Simulation summary

BEEF-vdW gives Sn₄Si₉C (#8) (+1.6% uniaxial deformation along [001], cell otherwise fixed) an energy difference ΔE with respect to the unstrained lattice of 2.551 meV per atom and a uniaxial tensile stress (negative in compression) of 2.326 GPa.

rVV10 gives C₈H₉NSe (#2) (+1.5% biaxial strain in (001), no Poisson relaxation) an energy difference ΔE with respect to the unstrained lattice of 0.365 meV per atom and an average in-plane stress (tensile positive) of 0.373 GPa.

PET-OMAD-S (machine-learned potential) predicts that HfCuSiAs (#129) (+2.25% shear deformation between [001] and [100]) has an energy difference ΔE with respect to the unstrained lattice of 1.612 meV per atom and a shear stress of 1.514 GPa.

rVV10 predicts that C₂N₄O₄Te₃ (#15) (uniaxial [010] strain of +1.2%) (remark: doubtful: the cell isn't fully relaxed) has an energy difference ΔE with respect to the unstrained lattice of 0.504 meV per atom and a uniaxial tensile stress (negative in compression) of 0.724 GPa.

GGA-PBEsol predicts that Cd₂Hg₂ZnSe₃S₂ (#8) ((100)-plane biaxial strain: -1%) has an energy difference ΔE with respect to the unstrained lattice of 1.368 meV per atom and an average in-plane stress (tensile positive) of -0.788 GPa.

PET-MAD-S 1.6 (machine-learned potential) predicts that BeCd₅Te₆ (#156) (+2.4% biaxial strain in (112̄0), no Poisson relaxation) has an energy difference ΔE with respect to the unstrained lattice of 10.57 meV per atom and an average in-plane stress (tensile positive) of 2.007 GPa.

r2SCAN meta-GGA gives Sn2Ge5Te7 (R-3m) (-1% uniaxial strain along [0001]) an energy difference ΔE with respect to the unstrained lattice of 0.625 meV per atom and a uniaxial tensile stress (negative in compression) of -0.622 GPa.

PET-OMat-S (machine-learned potential) gives Ca₂Si₃O₈ (#12) ((001)-plane biaxial strain: -0.5%) an energy difference ΔE with respect to the unstrained lattice of 0.371 meV per atom and an average in-plane stress (tensile positive) of -1.104 GPa.

PET-OMAD-S (machine-learned potential) predicts that Mo₄AuGeC₂ (#187) (uniaxial [112̄0] strain of -0.8%) has an energy difference ΔE with respect to the unstrained lattice of 0.603 meV per atom and a uniaxial tensile stress (negative in compression) of -1.744 GPa.

MACE-MPA-0 (machine-learned potential) gives D0a NbNi₃ (+2.25% shear deformation between [010] and [100]) an energy difference ΔE with respect to the unstrained lattice of 1.567 meV per atom and a shear stress of 1.785 GPa.

PET-MAD-S 1.6 (machine-learned potential) gives Hf₃Zr₃CoBi₂ (#189) ((0001)-plane biaxial strain: +0.5%) an energy difference ΔE with respect to the unstrained lattice of 0.654 meV per atom and an average in-plane stress (tensile positive) of 0.961 GPa.

GFN1-xTB (tight binding) gives Ag7Cu (P4/mmm) (-2% biaxial strain in the (110) plane) an energy difference ΔE with respect to the unstrained lattice of 4.578 meV per atom and an average in-plane stress (tensile positive) of -2.042 GPa.